Computed values

Calculations on rhombohedral Fe1 La2 Li1 O6 (R-3, #148) with r2SCAN+rVV10 (remark: not the ground state) yield a magnetization M of 0.30 Bohr magnetons per atom. With DFT-PBEsol, we obtain for orthorhombic ordered Mg0.5Zn0.25Hg0.25Te (Amm2, #38) an electron band mass of 0.07 m_e. Calculations on Bi3PS3Te3 (Pm) with r2SCAN+rVV10 yield an atomic volume of 29.0 A^3/atom. With MVS, we obtain for In5AlN4Sb2 (Pmm2) a density of states within about 0.4 eV of the Fermi energy of 0.192 states/eV per atom. With PET-OMat-S (machine-learned potential), we obtain for tetragonal As1 Np1 S1 (P4/nmm, #129) (+0.5% biaxial strain in the (001) plane) a strain energy Es of 0.736 meV/atom and a mean in-plane normal stress in the tension-positive convention of 1.151 GPa. Calculations on hexagonal Bi1 Sb2 Sc3 (P63/mmc, #194) with DFT-PBEsol yield an atomic volume of 25.2 A^3/atom. With DFT (LDA), we obtain for tetragonal Al3 Cr1 (I4/mmm, #139) (+2% uniaxial strain along [001]) (remark: not the ground state) a magnetization M of 0.43 Bohr magnetons per atom. With PBEsol+D3(BJ), we obtain for tetragonal Au1 Cu1 Sn1 (I4/mmm, #139) a density of states within about 0.2 eV of the Fermi energy of 0.300 states/eV per atom. With DFT-HSE06, we obtain for trigonal Cu2 N2 Ti1 (P-3m1, #164) a formation enthalpy of -0.40 eV/atom. With DFT-r2SCAN, we obtain for monoclinic Cu2 Si2 Zn1 (C2/m, #12) (+2% biaxial strain in the (001) plane, other dimensions held) a density of states within about 0.2 eV of the Fermi energy of 0.300 states/eV per atom, a strain energy Es of 8.524 meV/atom and a mean in-plane normal stress in the tension-positive convention of 4.436 GPa. Calculations on trigonal Be5 Hg3 S7 Se1 (P3m1, #156) (+2.4% biaxial strain in the (10-10) plane) with DFT-PBEsol (remark: doubtful: the gap is so narrow that the bands may be crossed or inverted) yield a computed Eg of 0.08 eV. With DFT-PBEsol, we obtain for monoclinic Ag2 Cd1 S2 (P21/c, #14) a Voigt–Reuss–Hill shear modulus of 8.54 GPa, a polycrystalline Young's modulus (Hill) of 24.46 GPa, a Voigt-Reuss-Hill Poisson ratio ν_VRH of 0.433, a polycrystalline longitudinal sound velocity of 3.298 km s⁻¹ and a transverse elastic wave velocity in the polycrystal of 1.137 km s⁻¹. Calculations on orthorhombic C1 Te2 (Pbcn, #60) (at 0.5 GPa) with HSE06+D3 yield a computed Eg of 1.25 eV. Calculations on tetragonal Ag1 O4 Ta1 Zn1 (I-4, #82) with DFT-HSE06 yield a ρ of 5.824 g/cm3, an average nearest-neighbor distance of 1.947 Å, a unit cell dimension a of 5.238 Å, a unit cell dimension c of 8.693 Å and an average distance from the Ta site to its 4 nearest neighbors of 1.852 Å. With DFT-PBEsol, we obtain for orthorhombic C1 Ge2 Si2 (Imm2, #44) (-1.2% biaxial strain in the (100) plane) an atomic volume of 16.6 A^3/atom. With DFT-r2SCAN, we obtain for tetragonal O1 S1 U1 (P4/nmm, #129) (remark: doubtful) a Debye temperature from elastic constants of 349.2 K. With LAK, we obtain for tetragonal Ba1 H1 O2 V1 (P4/mmm, #123) a computed Eg of 0.77 eV. Calculations on rhombohedral Al1 Bi1 Mg2 O6 (R3, #146) with vdW-DF2 yield an electron band mass of 0.42 m_e. Calculations on triclinic Br2 Cu1 Fe1 I2 (P1, #1) (+1% biaxial strain in the (001) plane) with DFT-HSE06 yield an atomic volume of 37.3 A^3/atom. Calculations on orthorhombic ordered MnS0.5Te0.5 (Pmc21, #26) (on the lattice of Mg2STe) with DFT-r2SCAN yield a magnetization M of 2.50 Bohr magnetons per atom. With DFT-r2SCAN, we obtain for monoclinic Co1 Fe3 Mn2 (C2/m, #12) (+1.6% biaxial strain in the (001) plane) a density of states within about 0.2 eV of the Fermi energy of 1.010 states/eV per atom, a spin polarisation in the vicinity of the Fermi level of -16.47 % and a max. atomic spin moment ms of 3.014 μ_B. Calculations on monoclinic ordered InP0.5As0.5 (Pm, #6) with GFN1-xTB (tight binding) yield a lowest zone-center optical phonon frequency (negative if imaginary) of 21.18 1/cm. Calculations on orthorhombic ordered MgS0.5Se0.5 (Fmmm, #69) with PET-MAD-S 1.6 (machine-learned potential) yield an atomic volume of 19.1 A^3/atom. With v2-sregTM, we obtain for trigonal Mn3 Pd1 Pt2 (P3m1, #156) (spins ferromagnetic) a magnetization M of 1.67 Bohr magnetons per atom. Calculations on Pt2NiPdGe2 (P-4m2) with MACE-MPA-0 (machine-learned potential) yield a lowest zone-center optical phonon frequency (negative if imaginary) of 37.25 1/cm. Calculations on Na2Sn2O5 (C2/m) with DFT-r2SCAN (remark: doubtful) yield a hole effective mass mh* harmonically averaged over directions of 3.350 m_e. Calculations on tetragonal Bi1 In1 (P4/nmm, #129) with DFT-r2SCAN (remark: doubtful: it relaxed to a cell whose proportions differ from the given one's by over 8%) yield a density of states within about 0.2 eV of the Fermi energy of 0.233 states/eV per atom and a ⟨vF⟩ of 6.116 10⁵ m/s. With PET-OMAD-S (machine-learned potential), we obtain for cubic Cu1 F4 Sc1 (P-43m, #215) (at 4 GPa) an atomic volume of 14.6 A^3/atom. Calculations on monoclinic Ga2 Ge2 Te7 (C2/m, #12) with DFT-PBEsol yield an atomic volume of 36.0 A^3/atom. Experiment gives unstrained LaAlO3 (perovskite, R-3c) a band gap of 5.6 eV. With CAM-B3LYP, we obtain for rhombohedral LaAlO3 (R-3c, #167) (+1% biaxial strain in the (10-10) plane) a computed direct band gap of 8.660 eV. Calculations on cubic Co1 H6 Rb3 (Fm-3m, #225) (+2.4% biaxial strain in the (111) plane) with MS2 yield an atomic volume of 16.0 A^3/atom. With OFR2, we obtain for tetragonal Cu8 Fe1 (I4/mmm, #139) a magnetization M of 0.31 Bohr magnetons per atom.